First-principles data

| Formula | Space group | System | Method | Remark | Result |
|---|---|---|---|---|---|
| beta-Si3N4 | P63/m | P on Si's site next to interstitial H, net spin 0 μB at charge +2 and 1 μB at charge +1, in a metastable form at charge +1 | r²SCAN | one charge is never the lowest (negative U); the pair isn't bound at some charges | mass-weighted displacement ΔQ between the charge states (+2/+1) 2.14 amu^½ Å; largest displacement of an atom between the charge states (+2/+1) 0.23 Å |
| diamond cubic Si | - | interstitial Ca, net spin moment: 0 μB for charge +2, 1 μB for charge +1 | HISS | - | mass-weighted displacement ΔQ between the charge states (+2/+1) 0.43 amu^½ Å; largest displacement of an atom between the charge states (+2/+1) 0.02 Å |
| α-quartz O2Si | - | interstitial Ag, net spin moment: 1 μB for charge +2, 0 μB for charge +1 | HSE06 | - | mass-weighted displacement ΔQ between the charge states (+2/+1) 2.70 amu^½ Å; largest displacement of an atom between the charge states (+2/+1) 0.19 Å |
| monoclinic HfO2 | P2_1/c | interstitial Rh, net spin moment: 1 μB for charge +4, 0 μB for charge +3 | r²SCAN | an unsure charge correction; one charge would lose its carrier to a band | mass-weighted displacement ΔQ between the charge states (+4/+3) 1.65 amu^½ Å; largest displacement of an atom between the charge states (+4/+3) 0.06 Å |